Crystal & Symmetry & System & Functional & Remark & Isotropic ²⁷Al hyperfine coupling a [MHz] & Axial ²⁷Al hyperfine coupling b (A∥ = a + 2b) [MHz] \\
\hline
wurtzite AlN & P63mc & Ni on Al's site, charge -1, spin 1, about Cs symmetry, nucleus: Al with 4 N at 1.84 to 1.91 Å, 3.09 Å from the atom with the most spin, mean of 2 alike & DD-PBE0 on HSE06 geometries & the isotropic part lacks core polarization & 5.43 & 0.70 \\
α-Al2O3 & R-3c & Mg on Al's site next to interstitial Cu, charge -1, spin 1/2, about C3 symmetry, nucleus: Al with 3 O at 1.79 Å and 1 Cu at 2.12 Å, with the most spin & HSE06 & this charge is never the stable one; the isotropic part lacks core polarization & 1246 & 34.8 \\